chalcopyrite cadmium silicon phosphide, copper dopant on a silicon site, 1 of 10 replaced by r2SCAN+rVV10 (remark: doubtful: the moment doesn't fit the electron count, so bands are partly filled on this k-mesh) → net spin moment of the cell 0.750 μB, largest spin moment on one atom 0.113 μB
Cs2PoI6 (Fm-3m), bismuth dopant on a polonium site, 1 of 4 replaced by GGA-PBEsol (remark: doubtful: the moment doesn't fit the electron count, so bands are partly filled on this k-mesh) → net spin moment of the cell 0.685 μB, largest spin moment on one atom 0.043 μB